Computed values

- hexagonal Ti7Nb2 (P-6m2): PBE volume 17 Å³ per atom
- hexagonal MoSSe (P63mc): optB88-vdW volume 20 Å³ per atom
- monoclinic CdMgV2O7 (C2): PBEsol volume 13 Å³ per atom
- hexagonal HfZr3N4 (P-6m2), -1.5% isotropic strain within the (0001) plane: PBEsol volume 11 Å³ per atom